{"compound": "tetragonal Zr2AsSe", "space_group": "P4/mmm, tetragonal", "method": "DFT (r2SCAN)", "net moment [μB per atom]": 0.00}
{"compound": "orthorhombic Y2Cu2O5", "space_group": "Pnma, orthorhombic", "method": "r2SCAN+U", "net moment [μB per atom]": 0.00}
{"compound": "monoclinic Ti4O7", "space_group": "C2/m, monoclinic", "method": "DFT (r2SCAN)", "net moment [μB per atom]": 0.00}
{"compound": "orthorhombic KTlTi2V2O10", "space_group": "Pna21, orthorhombic", "method": "r2SCAN+U", "net moment [μB per atom]": 0.00}
{"compound": "rhombohedral Li4CuGa2", "space_group": "R-3m, rhombohedral", "method": "DFT (r2SCAN)", "net moment [μB per atom]": 0.00}
{"compound": "Fe2Al2SiTe2", "space_group": "P21/m", "method": "DFT (r2SCAN)", "net moment [μB per atom]": 0.00}
{"compound": "trigonal HgAs2", "space_group": "P-3m1, trigonal", "method": "DFT (r2SCAN)", "net moment [μB per atom]": 0.00}
{"compound": "Ba3BeTe2S3", "space_group": "P63/mcm", "method": "r2SCAN+rVV10", "net moment [μB per atom]": 0.00}
{"compound": "orthorhombic CdSn2O5", "space_group": "Cmcm, orthorhombic", "method": "hybrid DFT (HSE06)", "net moment [μB per atom]": 0.00}
{"compound": "trigonal Li4C4Bi", "space_group": "P3m1, trigonal", "method": "DFT (r2SCAN)", "net moment [μB per atom]": 0.00}
{"compound": "PdTe2", "space_group": "Pa-3", "method": "DFT (r2SCAN)", "net moment [μB per atom]": 0.00}
{"compound": "rhombohedral LiCaPdAgSb2", "space_group": "R3m, rhombohedral", "method": "r2SCAN+rVV10", "net moment [μB per atom]": 0.00}
{"compound": "cubic KNa2As", "space_group": "Fm-3m, cubic", "method": "r2SCAN+rVV10", "net moment [μB per atom]": 0.00}
{"compound": "CuBeF4", "space_group": "P21/c", "method": "r2SCAN+U+rVV10", "remark": "the magnetic order is undecided", "net moment [μB per atom]": 0.00}
{"compound": "Y3Ag2AuTe6", "space_group": "P31m", "method": "hybrid DFT (HSE06)", "net moment [μB per atom]": 0.00}
{"compound": "hexagonal antiperovskite Ba3SbN", "space_group": "P63/mmc, hexagonal", "method": "r2SCAN+rVV10", "net moment [μB per atom]": 0.00}